First-principles data

r2SCAN meta-GGA run on reduced-density amorphous InGaZnO₄ (ρ = 4.75 g cm⁻³), O atom (bonded to 1 In, 1 Ga and 1 Zn; 3.49 Å from the defect) at interstitial H (charge +1; as a hydroxyl; nearest metals Ga at 2.4 Å, Ga at 2.6 Å, Zn at 2.7 Å, Zn at 2.9 Å and In at 3.2 Å) (remark: not checked against measurements; a learned potential made the glass; without the cell's charged background, about 0.2 eV higher per unit of positive charge; with the core hole its sign may differ) finished: initial-state O 1s binding energy relative to the average for oxygen in the defect-free film = 0.47 eV, change in the atom's initial-state O 1s binding energy on introducing the defect = 0.13 eV
r2SCAN meta-GGA run on amorphous phase of In-Ga-Zn-O with 4:2:3 cation stoichiometry, O atom (bonded to 2 In and 1 Ga; 2.87 Å from the defect) at interstitial H (charge +1; as a hydroxyl; nearest metals Zn at 2.3 Å, Zn at 2.4 Å, Zn at 2.8 Å, In at 2.9 Å and Zn at 2.9 Å) (remark: not checked against measurements; a learned potential made the glass; without the cell's charged background, about 0.2 eV higher per unit of positive charge; with the core hole its sign may differ) finished: initial-state O 1s binding energy relative to the average for oxygen in the defect-free film = -0.11 eV, change in the atom's initial-state O 1s binding energy on introducing the defect = 0.10 eV
r2SCAN meta-GGA run on amorphous phase of In-Ga-Zn-O with 1:2:1 cation stoichiometry, O atom (bonded to 2 Ga and 2 Zn; 2.99 Å from the defect) at interstitial H (charge -1; as a hydroxyl; nearest metals Ga at 2.5 Å, Ga at 2.6 Å, Ga at 2.9 Å, Ga at 3.0 Å and Zn at 3.2 Å) (remark: not checked against measurements; a learned potential made the glass; metals trap two of the electrons, and in HSE06 such forms are almost never as stable as charge +1; without the cell's charged background, about 0.2 eV higher per unit of positive charge; with the core hole its sign may differ) finished: initial-state O 1s binding energy relative to the average for oxygen in the defect-free film = -0.01 eV, change in the atom's initial-state O 1s binding energy on introducing the defect = -0.02 eV
r2SCAN meta-GGA run on am-Ga₂O₃, O atom (bonded to 3 Ga; 3.27 Å from the defect) (the lower in shift of 2 such) at interstitial H (charge +1; as a hydroxyl; nearest metals Ga at 2.4 Å, Ga at 2.5 Å, Ga at 2.6 Å, Ga at 2.7 Å and Ga at 3.2 Å) (remark: not checked against measurements; a learned potential made the glass; without the cell's charged background, about 0.2 eV higher per unit of positive charge; with the core hole its sign may differ) finished: initial-state O 1s binding energy relative to the average for oxygen in the defect-free film = -0.19 eV, change in the atom's initial-state O 1s binding energy on introducing the defect = 0.34 eV